Calculated properties

With r2SCAN + harmonic transition-state theory, we obtain for an N dangling bond (backed by three Ga) near the interface of Al2O3 on GaN(0001) (1.1 Å into the GaN from interface 2, the N face, (000-1), of GaN against Al2O3, total charge 0, reaction: N-H + H′2 → N-H′ + HH′) (remark: one path at one site in one model; only H's modes are counted, with one too many at the saddle; no tunnelling; not checked against measurements) a forward-rate isotope ratio, H over D, at T = 125 °C of 2.7, a forward-rate isotope ratio, H over D, at T = 400 °C of 1.7, a ratio of reverse rate constants for H and D, kr(H)/kr(D), at 125 °C of 2.7 and a ratio of reverse rate constants for H and D, kr(H)/kr(D), at 400 °C of 1.7.
Calculations on diethyl sulfide adsorbed on a-SiO2 (4.1 OH/nm²) (surface cell area 1.45 nm²) with r2SCAN+rVV10 (remark: not checked against measurements; one patch of a glass that a learned potential made; the slab has a lower form) yield an E_ads of the molecule (negative = bound) of -0.97 eV.
Calculations on gaseous PdCp(OH) (name: (cyclopentadienyl)(hydroxo)palladium) with ωB97M-V//ωB97X-D3(BJ) (remark: a ground state's spin is unsure) yield an E(cation//cation) − E(cation//neutral) of -0.40 eV and an energy change of the anion on relaxation from the neutral geometry of -0.50 eV.
Calculations on the decomposition of adsorbed SiHCl to adsorbed SiH and adsorbed Cl on the silicon-terminated (10-11) face of hexagonal MoSi2 with RPBE//rev-vdW-DF2 (remark: not checked against measurements) yield a ΔEr (each adsorbed species calculated separately) of -0.35 eV.
With PBEsol (partly with r2SCAN force constants) + T-matrix and Boltzmann transport, we obtain for O on the P site in zinc-blende BP (charge state q = 0, spin S = 1/2, defect density 1×10²⁰ cm⁻³) (remark: the same calculation in r2SCAN missed its lab check; leaves out scattering by the defect's spin or reorientation; from a small supercell, whose images affect the defect strongly) a phonon thermal conductivity at 300 K with mean free paths limited to 20 nm by boundary scattering of 27.7 W/m-K, a phonon thermal conductivity at 300 K with mean free paths limited to 100 nm by boundary scattering of 66.6 W/m-K and a phonon thermal conductivity at 300 K with mean free paths limited to 1000 nm by boundary scattering of 133 W/m-K.
Calculations on a vacant Ge site in rutile GeO2 (#136) (charge -3, spin 1/2, about C1 symmetry, nucleus: Ge with 6 O at 1.86 to 1.92 Å, 1.92 Å from the atom with the most spin) with PBEsol on HSE06 geometries (remark: the isotropic part lacks core polarization) yield an a_iso(⁷³Ge) of 10.8 MHz and a ⁷³Ge axial hyperfine parameter b (defined by A∥ = a + 2b) of 0.19 MHz.
Calculations on the gas-phase electron-impact dissociative ionization HfCl3(NH2) + e⁻ → Cl⁺ + HfCl2(NH2) + 2e⁻ with r2SCAN-D4//ωB97X-D3(BJ) (remark: not checked against measurements) yield a thermochemical threshold Eth(0 K) of 18.29 eV.
With r²SCAN, we obtain for Si3N4 (#176) (β-Si3N4-type lattice, compressed along [2-1-10], other strains unconstrained) a compressive load per unit instantaneous area at 0.8% axial shortening of 2.75 GPa, a compressive load per unit instantaneous area at 2% axial shortening of 6.77 GPa, a compressive load per unit instantaneous area at 4% axial shortening of 13.3 GPa, a compressive load per unit instantaneous area at 6% axial shortening of 19.3 GPa, a compressive load per unit instantaneous area at 8% axial shortening of 25.0 GPa and a compressive load per unit instantaneous area at 10% axial shortening of 30.1 GPa.